Simulation summary

Task: estimate the transition-state theory on r²SCAN+rVV10 result for the reaction O-[C4H12NSi]* + Hf(NO3)4 → O-Hf(NO3)3* + [C4H12NSi]NO3 at a full inhibitor layer of bis(dimethylamino)dimethylsilane (bound by SiMe2(NMe2)2 + H* → SiC4H12N* + C2H7N; 1.7 per nm²) on amorphous HfO2 with 6.7 OH per nm² (1.19 nm² cell, gas at 10 Pa) (remark: not checked against measurements; an unconfirmed saddle; one patch of a glass that a learned potential made; with estimated vibrations).
Answer: log10 of the prefactor of the reaction from the adsorbed state in s⁻¹ at 250 °C 10.1 and log10(k/s⁻¹) from the adsorbed state at 250 °C -8.5

Task: estimate the optB88-vdW//r²SCAN+rVV10 result for Mo(CO)6 adsorbed on a full inhibitor layer of butanal (bound by butanal → C4H7O* + ½ H2; 5.6 per nm²), less one molecule per cell, on clean TiN(100) surface (1.78 nm² surface unit cell) (remark: not checked against measurements).
Answer: molecular adsorption energy, E(surface + molecule) − E(surface) − E(molecule) -0.66 eV